Computed values

- Ir1 O2 (#136), W diffusion by exchange with a vacancy, on Ir's site, paired with a vacancy of Ir: PBEsol on r2SCAN geometries (remark: the same calculation in r2SCAN missed its lab check; a lower path may be missing) Ea for diffusion at constant cv 3.52 eV
- clean W(110) surface, reaction [C4H9O3P]H* + HfCp2Me2 → [C4H9O3P]Hf(C5H5)2Me* + CH4 (HfCp2Me2 = bis(cyclopentadienyl)dimethylhafnium) at a full inhibitor layer of butylphosphonic acid (bound by BuPO3H2 → PC4H10O3* + ½ H2; 5.4 per nm²), less one molecule per cell,, 1.48 nm² cell: r2SCAN+rVV10 (remark: the reference layer relaxed to a lower form) reacting H-C distance at the transition state 1.09 Å, reacting Hf-O distance at the transition state 2.84 Å, reacting O-H distance at the transition state 2.65 Å, reacting Hf-C distance at the transition state 3.64 Å
- zinc-blende AlAs (F-43m), P on As's site, neutral, 1e20 defects/cm³, 300 K, relaxation-time approximation: PBEsol (partly with r2SCAN force constants) + T-matrix and Boltzmann transport (remark: the same calculation in r2SCAN missed its lab check) upper cutoff frequency for 50% of the cumulative phonon thermal conductivity 1.7 THz, phonon MFP Λ at κ_cum/κL = 50% 420 nm
- amorphous In-Ga-Zn oxide (In:Ga:Zn = 5:1:6), Zn atom (bonded to 4 O; 2.91 Å from the defect) at interstitial H (charge -1; as a hydroxyl; nearest metals Zn at 2.3 Å, In at 2.6 Å, In at 2.8 Å, Zn at 2.9 Å and In at 2.9 Å): r²SCAN (remark: not checked against measurements; a learned potential made the glass; it may ionize in a larger cell; metals trap two of the electrons, and in HSE06 such forms are almost never as stable as charge +1; without the cell's charged background, about 0.2 eV higher per unit of positive charge; with the core hole its sign may differ) initial-state Zn 1s core-level shift (CLS) from the mean Zn binding energy in the defect-free film -0.09 eV, Zn 1s binding energy shift in the initial-state approximation, relative to the same atom without the defect 0.02 eV
- Co1 Si2 (#225), interstitial Pt (Ptᵢ) diffusion: r²SCAN net atomic charge of Pt from Bader analysis, lowest-energy state -2.32 e, local magnetic moment on Pt in the most stable configuration 0.0 μ_B, ground-state relaxation volume 11.8 Å^3, minimum Pt-Si distance in the ground state 2.47 Å, minimum Pt-Co distance in the ground state 2.64 Å
- Al in place of one Cu atom 3.7 Å below the Cu(110) surface: BEEF-vdW on rescaled rev-vdW-DF2 geometries (remark: the same calculation in rev-vdW-DF2 missed its lab check on pure metals) Al_Cu defect formation energy with chemical potentials from solid Al and solid Cu -0.64 eV
- a-InGaZnO₄ (cooling rate 270 K/ps), Zn atom (bonded to 4 O; to 3 O without the defect; 2.83 Å from the defect) at interstitial H (charge -1; as a hydroxyl; nearest metals Zn at 2.6 Å, Zn at 2.7 Å, Zn at 2.8 Å, In at 2.9 Å and In at 3.3 Å): LAK on r2SCAN geometries (remark: such values missed their lab check; a learned potential made the glass; metals trap two of the electrons, and in HSE06 such forms are almost never as stable as charge +1; includes a lasting rearrangement of the glass) ⁶⁷Zn quadrupolar coupling constant C_Q -33.6 MHz
- gaseous Ga(MeCp), name: (methylcyclopentadienyl)gallium: ωB97X-D3(BJ) Hirshfeld charge on Ga 0.14 e, sum of Hirshfeld atomic charges over the MeCp ligand -0.14 e
- 2D MoS₂ (one monolayer thick) after uptake of 11.5 Cl atoms per nm², 1.40 nm² cell: r2SCAN+rVV10 (remark: a rebuilt layer, which a real surface needn't reach) mean net Bader charge before modification, lifted surface Mo atoms bonded to 5 added Cl atoms 1.33 e, mean q_Bader(Mo) after modification, lifted surface Mo bonded to 5 added Cl atoms 2.09 e, initial mean length of the Mo–S back bonds that survive modification, for surface Mo that ends up lifted and bonded to 5 added Cl 2.403 Å, ⟨d(Mo–S)⟩ after modification (unbroken back bonds, lifted surface Mo bound to 5 added Cl) 2.480 Å
- diffusion of the Ti self-interstitial along the (131) twin boundary in C54 TiSi2, with a the shortest axis and c the longest: PBEsol (remark: not checked against measurements) defect formation energy at the boundary minus that of the same defect in bulk TiSi₂ -1.16 eV
- gas-phase dissociative electron attachment e⁻ + ZnMeF → ZnMe⁻ + F: B2GP-PLYP-D3(BJ)//ωB97X-D3(BJ) (remark: not checked against measurements) thermodynamic energy threshold E_thr at 0 K 4.73 eV
- Lu7 Te1 (#63), r2SCAN structure, axes a < b < c: r2SCAN + spin-orbit coupling + Boltzmann transport with a constant mean free path (remark: the same calculation in r2SCAN missed its lab check; a lower, magnetic state may exist; so anisotropic that a polycrystal's value can lie far from the mean) ordinary RH (B ∥ a, B → 0, 295 K) -15.8 ×10⁻¹⁰ m³/C, ordinary low-field Hall coefficient RH for B ∥ b at 295 K (negative for electrons) -1.15 ×10⁻¹⁰ m³/C, low-field ordinary RH (295 K, H ∥ c) -4.75 ×10⁻¹⁰ m³/C, directional mean of the ordinary Hall coefficient for ωcτ ≪ 1 at 295 K (RH < 0 for electrons) -7.24 ×10⁻¹⁰ m³/C